First-principles data

1. α-quartz GeO₂ (space group No. 152), titanium-on-germanium substitution (Ti_Ge), charge +1, spin 1/2, about C1 symmetry, nucleus: Ge with 4 O at 1.73 to 1.76 Å, 4.22 Å from the atom with the most spin: DD-PBE0 on HSE06 geometries (remark: a lower, rearranged state exists) quadrupole coupling eQVzz/h of ⁷³Ge -19.7 MHz, net spin on the atom (in its Voronoi cell) 0.000 electrons